With optB88-vdW//rev-vdW-DF2, we obtain for the reaction Cu(cyclo[CH2CH2CHCHCH2CHCHCH])* → Cu* + cyclo[CH2CH2CHCHCH2CHCHCH]* on Al/Cu-terminated θ-CuAl2(101) (remark: this method puts whole depositions too far uphill) a ΔE_rxn (species adsorbed separately) of 0.01 eV.
With rev-vdW-DF2//r2SCAN+rVV10, we obtain for the ligand transfer Cl* + Ga(CH3)3 → CH3* + GaCl(CH3)2, which hands CH3 to a top Hf atom (originally bonded to 4 O and 3 Cl) on chlorinated monoclinic HfO2(-111), with 9.2 Cl per nm² (1.31 nm² cell) (remark: not checked against measurements; a far lower form of the product probably exists; includes the strain of a crowded layer) an overall reaction energy, separated reactants to separated products of 0.50 eV, a ΔE from separated reactants to adsorbed products, prior to desorption of -0.07 eV and a product desorption energy of 0.57 eV.